We ran r²SCAN on Li3Ir2In3 (R3m) and found that its intermediate-to-maximum principal plasma frequency ratio is 1, its solar absorptance of a flat surface is 31 %, its luminous transmittance in daylight (10 nm film) is 36 %, its plasmonic quality factor −ε1/ε2 at 532 nm is 0.61, its reflectance R at λ = 532 nm is 58 % and its polarization contrast in reflectance at 532 nm is 3 points.
When orthorhombic Ti3Nb2B6 (Cmmm, #65) is calculated with r²SCAN, the intermediate-to-maximum principal plasma frequency ratio is 0.70, the solar absorptance of a flat surface is 47 %, the luminous transmittance in daylight (200 nm film) is 0.00 %, the plasmonic quality factor −ε1/ε2 at 555 nm is 0.00, the reflectance R at λ = 555 nm is 48 % and the polarization contrast in reflectance at 555 nm is 5 points.
When Pd13Te3 (Fd-3m) is calculated with r²SCAN, the intermediate-to-maximum principal plasma frequency ratio is 1, the solar absorptance of a flat surface is 38 %, the luminous transmittance in daylight (10 nm film) is 32 %, the plasmonic quality factor −ε1/ε2 at 800 nm is 0.54, the reflectance R at λ = 800 nm is 65 % and the polarization contrast in reflectance at 800 nm is 0 points.
We ran r²SCAN on δ-WN (P-6m2, #187) and found that its intermediate-to-maximum principal plasma frequency ratio is 0.96, its solar absorptance of a flat surface is 25 %, its luminous transmittance in daylight (10 nm film) is 53 %, its plasmonic quality factor −ε1/ε2 at 532 nm is 0.60, its reflectance R at λ = 532 nm is 55 % and its polarization contrast in reflectance at 532 nm is 36 points.
When hexagonal Sc3P2Te (P6_3/mmc, #194) is calculated with r²SCAN, the intermediate-to-maximum principal plasma frequency ratio is 1, the solar absorptance of a flat surface is 59 %, the luminous transmittance in daylight (10 nm film) is 43 %, the plasmonic quality factor −ε1/ε2 at 633 nm is 0.00, the reflectance R at λ = 633 nm is 31 % and the polarization contrast in reflectance at 633 nm is 12 points.
When BaZnBi2 (I4/mmm) is calculated with r2SCAN+rVV10, the intermediate-to-maximum principal plasma frequency ratio is 1, the solar absorptance of a flat surface is 51 % and the luminous transmittance in daylight (10 nm film) is 33.8 %.
When orthorhombic PrGeSi (Imma, #74) is calculated with r²SCAN, the intermediate-to-maximum principal plasma frequency ratio is 0.81, the solar absorptance of a flat surface is 36 %, the luminous transmittance in daylight (10 nm film) is 24 %, the plasmonic quality factor −ε1/ε2 at 633 nm is 0.40, the reflectance R at λ = 633 nm is 62 % and the polarization contrast in reflectance at 633 nm is 16 points.
When cubic Ti3Sn (Pm-3m, #221) is calculated with r2SCAN+rVV10, the intermediate-to-maximum principal plasma frequency ratio is 1, the solar absorptance of a flat surface is 44 %, the luminous transmittance in daylight (10 nm film) is 24 %, the plasmonic quality factor −ε1/ε2 at 633 nm is 0.06, the reflectance R at λ = 633 nm is 56 % and the polarization contrast in reflectance at 633 nm is 0 points.
When cubic Na2MgTl (F-43m, #216) is calculated with r²SCAN, the intermediate-to-maximum principal plasma frequency ratio is 1, the solar absorptance of a flat surface is 36 %, the luminous transmittance in daylight (200 nm film) is 0.00 %, the plasmonic quality factor −ε1/ε2 at 555 nm is 0.99, the reflectance R at λ = 555 nm is 72 % and the polarization contrast in reflectance at 555 nm is 0 points.
We ran r²SCAN on La3Mg7Ir4 (C2/m) and found that its intermediate-to-maximum principal plasma frequency ratio is 0.91, its solar absorptance of a flat surface is 39 %, its luminous transmittance in daylight (10 nm film) is 23 %, its plasmonic quality factor −ε1/ε2 at 633 nm is 0.12, its reflectance R at λ = 633 nm is 57 % and its polarization contrast in reflectance at 633 nm is 1 points.
When hexagonal RePd3 (P-6m2, #187) is calculated with r2SCAN+rVV10, the intermediate-to-maximum principal plasma frequency ratio is 1, the solar absorptance of a flat surface is 29 %, the luminous transmittance in daylight (10 nm film) is 17 %, the plasmonic quality factor −ε1/ε2 at 1064 nm is 0.49, the reflectance R at λ = 1064 nm is 77 % and the polarization contrast in reflectance at 1064 nm is 1 points.
When hexagonal Ti2TaAlC2 (P6_3/mmc, #194) is calculated with r²SCAN, the intermediate-to-maximum principal plasma frequency ratio is 0.98, the solar absorptance of a flat surface is 47 %, the luminous transmittance in daylight (10 nm film) is 25 %, the plasmonic quality factor −ε1/ε2 at 633 nm is 0.00, the reflectance R at λ = 633 nm is 51 % and the polarization contrast in reflectance at 633 nm is 5 points.